Computed values

| Crystal | System | Theory | Remark | Franck–Condon level for 0 → +1 above the valence band top of 4H-SiC [eV] | Franck-Condon relaxation energy in charge state +1 after the vertical transition from 0 [eV] | Configuration coordinate displacement ΔQ for the +1/0 transition [amu^½ Å] |
|---|---|---|---|---|---|---|
| near-interfacial H_i defect in the SiO2-on-4H-SiC(11-20) structure | 6.8 Å from interface 1 inside 4H-SiC, 1 C + 1 Si bonds in charge state +1, 4 Si bonds in charge state -1 | DFT-HSE06 | one site in one model; a metastable level; this method missed its lab check; includes rebonding | -0.19 | 2.59 | 1.8 |